Computed values

Crystal	System	Theory	Remark	Segregation energy at the most stable site, relative to a substitutional site in bulk Mo (negative = favorable segregation) [eV]
In at the Σ19 (116)[1-10] symmetric tilt grain boundary in bcc Mo	one solute atom per 0.61 nm²	DFT (r2SCAN)	this method missed its lab check	-1.33